Calculated properties

1. TiRu₂Ge in Fm-3m, No. 225, temperature: 300: Boltzmann equation in PET-MAD, on a structure that the potential relaxed and DFT didn't isotopically pure mean κL at 300 K (MLIP, BTE) 32.79 W m⁻¹ K⁻¹, coherence fraction κC/κL at 300 K (MLIP, BTE) 0.62 %, four-phonon scattering rate normalized to the total rate for heat-carrying phonons at 300 K (BTE with MLP force constants) 11.9 %, κ-weighted median phonon MFP (MLIP, BTE, 300 K) 31.8 nm
2. HfPbSe₃ in Pnma, No. 62, temperature: 300: Boltzmann equation in PET-MAD, on a structure that the potential relaxed and DFT didn't isotopically pure mean κL at 300 K (MLIP, BTE) 0.88 W m⁻¹ K⁻¹, average fractional linewidth Γ/ω at T = 300 K from the phonon BTE with an ML potential 3.82 %, coherence fraction κC/κL at 300 K (MLIP, BTE) 12.05 %, four-phonon scattering rate normalized to the total rate for heat-carrying phonons at 300 K (BTE with MLP force constants) 14.4 %, κ-weighted median phonon MFP (MLIP, BTE, 300 K) 9.8 nm